A Lu substitutional on Hf in polar orthorhombic HfO<sub>2</sub> (No. 29) (spin-polarized, total moment 2 μB at charge state +1 and 1 μB at charge state 0) was studied in hybrid DFT (HSE06) (remark: the same atoms are lower as another defect; such values missed their lab check), where its effective phonon energy (charge +1, along the +1/0 configuration coordinate) equals 25 meV, its relaxation energy (charge 0, from the geometry of charge +1) equals 1.32 eV, its Huang Rhys factor (charge 0, from the geometry of charge +1) equals 40 and its effective phonon energy (charge 0, along the +1/0 configuration coordinate) equals 29 meV.